DFT results

r2SCAN run on Rb2P3 (space group Fmmm), neutral P vacancy (site 1 of 2), 30-atom cell finished: mean outward relaxation of the nearest neighbours around the defect = -0.726 Å, displacement d_max of the most displaced host atom = 0.816 Å
r2SCAN run on Sc4Ga3Ge (space group Pmm2), neutral Sc vacancy (next to 6 Ga and 1 Ge), 32-atom cell finished: mean outward relaxation of the nearest neighbours around the defect = -0.030 Å, displacement d_max of the most displaced host atom = 0.114 Å
r2SCAN run on Al3Ga2N2P3 (space group P1, no. 1), v_{P}^{×} (site 1 of 3), simulation box of 30 atoms finished: mean outward relaxation of the nearest neighbours around the defect = -0.161 Å, displacement d_max of the most displaced host atom = 0.369 Å
r2SCAN run on BaCaRh2Ge2 (space group P4mm), neutral Rh-on-Ge antisite (site 1 of 2), 24-atom cell finished: mean outward relaxation of the nearest neighbours around the defect = -0.029 Å, displacement d_max of the most displaced host atom = 0.140 Å
r2SCAN run on Cu2RhTi (space group P4/mmm, no. 123), v_{Cu}^{×}, simulation box of 32 atoms finished: mean outward relaxation of the nearest neighbours around the defect = -0.026 Å, displacement d_max of the most displaced host atom = 0.174 Å
r2SCAN run on FeRh3Sc4 (space group I4/mmm, no. 139), Sc_{Rh}^{×} (site 2 of 2), simulation box of 32 atoms finished: mean outward relaxation of the nearest neighbours around the defect = 0.090 Å, displacement d_max of the most displaced host atom = 0.123 Å
r2SCAN run on Mg7Sb (space group P-6m2, no. 187), v_{Mg}^{×} (site 3 of 3), simulation box of 48 atoms finished: mean outward relaxation of the nearest neighbours around the defect = -0.035 Å, displacement d_max of the most displaced host atom = 0.090 Å
r2SCAN run on SnGeTe2 (space group C2), neutral Sn vacancy (site 3 of 3), 36-atom cell finished: mean outward relaxation of the nearest neighbours around the defect = 0.002 Å, displacement d_max of the most displaced host atom = 0.331 Å
r2SCAN run on Al4TaTi3 (space group C2/m, no. 12), Ti_{Al}^{×} (site 2 of 2), simulation box of 32 atoms finished: mean outward relaxation of the nearest neighbours around the defect = -0.011 Å, displacement d_max of the most displaced host atom = 0.039 Å
r2SCAN run on B2CrV (space group Amm2, no. 38), Va_{B}^{×} (site 2 of 2), simulation box of 28 atoms finished: mean outward relaxation of the nearest neighbours around the defect = -0.012 Å, displacement d_max of the most displaced host atom = 0.042 Å
r2SCAN run on Ba2GaGePt6 (space group R-3m, no. 166), v_{Ba}^{×}, simulation box of 30 atoms finished: mean outward relaxation of the nearest neighbours around the defect = -0.024 Å, displacement d_max of the most displaced host atom = 0.182 Å
PBEsol run on InMn2Pd4Sn (space group R-3m, no. 166), v_{In}^{×}, simulation box of 32 atoms finished: mean outward relaxation of the nearest neighbours around the defect = -0.122 Å, displacement d_max of the most displaced host atom = 0.126 Å
r2SCAN run on Ca6PtRh (space group P-31c, no. 163), v_{Rh}^{×}, simulation box of 32 atoms finished: mean outward relaxation of the nearest neighbours around the defect = 0.060 Å, displacement d_max of the most displaced host atom = 0.062 Å
PBEsol run on Cr4GaNiS8 (space group F-43m, no. 216), Ni_{Cr}^{×}, simulation box of 28 atoms finished: mean outward relaxation of the nearest neighbours around the defect = -0.035 Å, displacement d_max of the most displaced host atom = 0.059 Å
r2SCAN run on NbWCr2 (space group P4/mmm), neutral Nb vacancy, 32-atom cell finished: mean outward relaxation of the nearest neighbours around the defect = -0.035 Å, displacement d_max of the most displaced host atom = 0.055 Å
r2SCAN run on KLiMgO2 (space group C2/m, no. 12), v_{Mg}^{×}, simulation box of 30 atoms finished: mean outward relaxation of the nearest neighbours around the defect = 0.209 Å, displacement d_max of the most displaced host atom = 0.260 Å
r2SCAN run on GaAlP2 (space group P3m1), neutral Al-on-Ga antisite (site 3 of 4), 48-atom cell finished: mean outward relaxation of the nearest neighbours around the defect = 0.003 Å, displacement d_max of the most displaced host atom = 0.003 Å
r2SCAN run on F6Li2MgMn (space group R3, no. 146), Mg_{Mn}^{×}, simulation box of 40 atoms finished: mean outward relaxation of the nearest neighbours around the defect = -0.095 Å, displacement d_max of the most displaced host atom = 0.125 Å
r2SCAN run on IrLa8Pt2Ru (space group P2/m, no. 10), Ir_{Pt}^{×}, simulation box of 24 atoms finished: mean outward relaxation of the nearest neighbours around the defect = -0.066 Å, displacement d_max of the most displaced host atom = 0.122 Å
r2SCAN run on IrRh4Al5 (space group P4/mmm), neutral Al vacancy (site 2 of 3), 40-atom cell finished: mean outward relaxation of the nearest neighbours around the defect = -0.020 Å, displacement d_max of the most displaced host atom = 0.117 Å
r2SCAN run on MgScZr (space group P4/nmm, no. 129), Zr_{Sc}^{×}, simulation box of 24 atoms finished: mean outward relaxation of the nearest neighbours around the defect = -0.010 Å, displacement d_max of the most displaced host atom = 0.021 Å
r2SCAN run on Nb3Pd2 (space group I4/mmm, no. 139), v_{Pd}^{×}, simulation box of 25 atoms finished: mean outward relaxation of the nearest neighbours around the defect = -0.015 Å, displacement d_max of the most displaced host atom = 0.040 Å
r2SCAN run on As3B2In2P (space group Cm, no. 8), As_{B}^{×} (site 1 of 2), simulation box of 32 atoms finished: mean outward relaxation of the nearest neighbours around the defect = 0.431 Å, displacement d_max of the most displaced host atom = 1.084 Å
r2SCAN run on AgCu6Pt (space group P4/mmm, no. 123), Pt_{Ag}^{×}, simulation box of 32 atoms finished: mean outward relaxation of the nearest neighbours around the defect = -0.020 Å, displacement d_max of the most displaced host atom = 0.025 Å
r2SCAN run on Al8As3Sb5 (space group Pm, no. 6), As_{Sb}^{×} (site 1 of 4), simulation box of 64 atoms finished: mean outward relaxation of the nearest neighbours around the defect = -0.145 Å, displacement d_max of the most displaced host atom = 0.156 Å
HSE06 run on LaO5TiY (space group P1, no. 1), Ti_{La}^{×}, simulation box of 32 atoms finished: mean outward relaxation of the nearest neighbours around the defect = -0.116 Å, displacement d_max of the most displaced host atom = 0.823 Å
r2SCAN run on Ge4InPt3Sr2 (space group P-4m2, no. 115), v_{Pt}^{×} (5-fold site), simulation box of 30 atoms finished: mean outward relaxation of the nearest neighbours around the defect = -0.049 Å, displacement d_max of the most displaced host atom = 0.196 Å
r2SCAN run on C3MoSiTi (space group P3m1, no. 156), v_{C}^{×} (site 2 of 6), simulation box of 48 atoms finished: mean outward relaxation of the nearest neighbours around the defect = -0.166 Å, displacement d_max of the most displaced host atom = 0.200 Å
r2SCAN run on Ga2LaSc (space group Fm-3m, no. 225), v_{Ga}^{×}, simulation box of 32 atoms finished: mean outward relaxation of the nearest neighbours around the defect = -0.025 Å, displacement d_max of the most displaced host atom = 0.088 Å
r2SCAN run on Mo3W5 (space group Pmm2, no. 25), W_{Mo}^{×} (next to 4 Mo and 4 W), simulation box of 32 atoms finished: mean outward relaxation of the nearest neighbours around the defect = 0.002 Å, displacement d_max of the most displaced host atom = 0.002 Å
r2SCAN run on Al3RhRu2 (space group P4/mmm, no. 123), v_{Ru}^{×}, simulation box of 24 atoms finished: mean outward relaxation of the nearest neighbours around the defect = -0.004 Å, displacement d_max of the most displaced host atom = 0.032 Å
r2SCAN run on AlIn5 (space group Cmmm, no. 65), v_{In}^{×} (site 2 of 3), simulation box of 36 atoms (remark: doubtful: the cells may differ in a second way, such as a distortion that only some of them made, so their differences needn't come from the stated change) finished: mean outward relaxation of the nearest neighbours around the defect = -0.223 Å, displacement d_max of the most displaced host atom = 0.966 Å